First-principles data

We ran PET-OMat-S (machine-learned potential) on Ru$_2$GeAl in No. 123 and found that its lowest optical phonon at the zone centre (negative if imaginary) is 89.86 cm⁻¹. When ordered AlP$_{0.4}$As$_{0.4}$Sb$_{0.2}$ in No. 160 is calculated with DFT-PBEsol, the lowest optical phonon at the zone centre (negative if imaginary) is 44.06 cm⁻¹.